DFT results

| Compound | System | Method | Remark | Result |
|---|---|---|---|---|
| an O vacancy in amorphous In-Ga-Sn oxide (In:Ga:Sn = 1:1:1) | mean over sites | HISS + transition-state theory with r²SCAN prefactors | a learned potential made the glass; not checked against measurements | common logarithm of the vacancy jump frequency in s⁻¹ over the lowest barrier, charge state +2, at 100 °C 1.8; common logarithm of the vacancy jump frequency in s⁻¹ over the lowest barrier, charge state +2, at 250 °C 5.1; common logarithm of the vacancy jump frequency in s⁻¹ over the lowest barrier, charge state +2, at 400 °C 6.9 |
| H interstitial in amorphous In2O3 | site mean | HSE06 + transition-state theory with r²SCAN prefactors | a learned potential made the glass; not checked against measurements; leaves out hops that are too fast for the theory, which lowers the mean | log10(k/s⁻¹) for the lowest-barrier proton transfer between O atoms at 400 °C, q = +1 9.2 |
| an O vacancy in amorphous In-Ga-Zn oxide (In:Ga:Zn = 1:3:2) | mean over sites | HISS + transition-state theory with r²SCAN prefactors | a learned potential made the glass; not checked against measurements; in r2SCAN it would probably ionise first at some sites; a larger cell would probably lower r2SCAN's barrier at some sites | common logarithm of the vacancy jump frequency in s⁻¹ over the lowest barrier, charge state 0, at 100 °C -7.8; common logarithm of the vacancy jump frequency in s⁻¹ over the lowest barrier, charge state 0, at 250 °C -1.6; common logarithm of the vacancy jump frequency in s⁻¹ over the lowest barrier, charge state 0, at 400 °C 1.8 |
| hydrogen interstitial (H_i) in a-In-Sn-Zn-O with In:Sn:Zn = 4:1:1 | site mean | HSE06 + transition-state theory with r²SCAN prefactors | a learned potential made the glass; not checked against measurements; only 5 of 18 sites gave a value; in r2SCAN it would probably ionise first at some sites; a larger cell would probably lower r2SCAN's barrier at most sites | log10 of the rate in Hz at 100 °C for the lowest-barrier hop that takes H off a metal and into a hydroxyl, charge -1 3.5; log10 of the rate in Hz at 250 °C for the lowest-barrier hop that takes H off a metal and into a hydroxyl, charge -1 6.4; log10 of the rate in Hz at 400 °C for the lowest-barrier hop that takes H off a metal and into a hydroxyl, charge -1 8.0 |